First-principles data

- monoclinic sodium lithium zinc chloride (NaLiZn<sub>2</sub>Cl<sub>6</sub>) [C2/c]: r²SCAN with spin–orbit coupling spin splitting ΔE<sub>VB</sub> 0.00 meV, spin-splitting parameter α of the valence band 0.00 eV Å, energy separation of the spin-split conduction bands 0.00 meV, k-linear conduction-band spin-splitting coefficient 0.00 eV Å
- RbTlGeS3 [C2/m]: r²SCAN with spin–orbit coupling spin splitting ΔE<sub>VB</sub> 0.00 meV, spin-splitting parameter α of the valence band 0.00 eV Å, energy separation of the spin-split conduction bands 0.00 meV, k-linear conduction-band spin-splitting coefficient 0.00 eV Å
- triclinic C<sub>9</sub>H<sub>6</sub>N<sub>6</sub> [P-1]: r²SCAN with spin–orbit coupling spin splitting ΔE<sub>VB</sub> 0.00 meV, spin-splitting parameter α of the valence band 0.00 eV Å, energy separation of the spin-split conduction bands 0.00 meV, k-linear conduction-band spin-splitting coefficient 0.00 eV Å
- SrNb2V2O11 [R-3m]: r²SCAN with spin–orbit coupling spin splitting ΔE<sub>VB</sub> 0.00 meV, spin-splitting parameter α of the valence band 0.00 eV Å, energy separation of the spin-split conduction bands 0.00 meV, k-linear conduction-band spin-splitting coefficient 0.00 eV Å